Calculated properties

When a Sn_Ga center in 3C-gallium phosphide (q = +1) is calculated with r2SCAN, the distance from Sn to P (the 4 nearest P) is 2.50 Å and the stretching force constant between Sn and P (the 4 nearest P) is 7.6 eV/Å².
We ran HSE06 on Sn on Al's site in zinc-blende AlP in F-43m (charge +1) and found that its distance from Sn to P (the 4 nearest P) is 2.49 Å and its stretching force constant between Sn and P (the 4 nearest P) is 7.7 eV/Å².